With r2SCAN+rVV10, we obtain for a freestanding sheet of Mo2NbSSe5 in Cm (1 layer) a work function of 5.64 eV.
Calculations on La2CuZn4Al3 in P-4m2 with r2SCAN-L yield a D(E) averaged from about 0.4 eV below to about 0.4 eV above EF of 0.480 states/eV per atom.
Calculations on the (100) surface of TaNiGe in Pnma (6.2 Å film) with r2SCAN+rVV10 yield a D(E) averaged from about 0.2 eV below to about 0.2 eV above EF of 0.972 states/eV per atom.
With SevenNet-l3i5 (machine-learned potential), we obtain for TlRbO in C2/m an enthalpy of formation of -0.96 eV atom⁻¹.